orthorhombic SnGeSSe (No. 26), two-dimensional crystal, 3-layer by GLLB-SC → hole conductivity effective mass (directional harmonic mean) 0.327 m_e
CrSb2 (Pnnm), (010) surface, 10.1 Å film by DFT (PBEsol) → density of states within about 0.2 eV of the Fermi energy 0.688 states/eV per atom, near-EF spin polarization 28.61 %, max. atomic spin moment ms 3.304 μB
cubic S (sulfur) (No. 221), (11-20) facet, 16.0 Å slab by DFT (PBEsol) → E_vac − EF 5.10 eV [experiment: S (Fddd): work function 5.4 eV]
cubic ScAg₂Al (No. 225), (1 1 0) facet, 9.2 Å slab by DFT (PBEsol) → mean nearest-neighbour distance 2.772 Å, extent of the slab's atomic coordinates along the surface normal 7.103 Å, minimum atomic pair distance r_min 2.739 Å
rhombohedral Na₂HCl (No. 166), (11-20) facet, 5.6 Å slab by DFT (PBE) → ionisation energy 4.60 eV
rhombohedral Zr₃Si₃N₈ (No. 146), neutral vacant Zr site (Va_Zr), 28-atom cell, chemical potentials of the pure elements by DFT (PBEsol) → ΔEf 11.06 eV
CsVBr3 (P63/mmc), neutral V vacancy, 30-atom cell by r2SCAN meta-GGA (remark: not the ground state) → total spin magnetic moment of the cell 13 μB, max. atomic spin moment ms 2.416 μB
TiTe2 (C2/m) by PBE+D3(BJ) → length of lattice vector a 6.394 Å, lattice parameter b 3.701 Å, unit-cell edge length c 6.370 Å, density ρ 6.677 g/cm3, mean nearest-neighbour distance 2.746 Å, Ti–neighbour distance averaged over the 6 closest atoms 2.748 Å [experiment: TiTe2 (P-3m1): density 6.28 g/cm³]
HfGe2 (Cmcm), (001) surface, 3.8 Å film by r2SCAN meta-GGA → density of states within about 0.2 eV of the Fermi energy 0.596 states/eV per atom
orthorhombic Sn₂GeSiO₈ (No. 35), neutral vacant O site (Va_O) (site 3 of 4), 24-atom cell, chemical potentials of the pure elements by SevenNet-l3i5 (machine-learned potential) → ΔEf 4.01 eV
β-cobalt, (1 1 0) facet, 7.3 Å slab by DFT (PBEsol) → mean nearest-neighbour distance 2.345 Å, extent of the slab's atomic coordinates along the surface normal 5.879 Å, minimum atomic pair distance r_min 2.333 Å
hexagonal TaSiC₂ (No. 186), (11-20) facet, 4.8 Å slab by DFT (PBE) → density of states within about 0.2 eV of the Fermi energy 0.437 states/eV per atom
orthorhombic In₂GaP₂As (No. 44), (0 1 0) facet, 6.1 Å slab by r2SCAN meta-GGA → electron affinity (EA) 4.40 eV
rhombohedral SnBiSbTe₄ (No. 160) by rev-vdW-DF2 (remark: without LO-TO splitting) → highest optical phonon frequency at Γ 154 cm^-1
orthorhombic CsSrBr₃ (cesium strontium bromide) (No. 62) by WC (remark: doubtful: it includes the strain energy of another functional's geometry) → formation energy per atom -2.33 eV atom⁻¹
CuAl2-type AgIn₂, (1 0 1) facet, 4.5 Å slab by DFT (PBEsol) → E_vac − EF 4.13 eV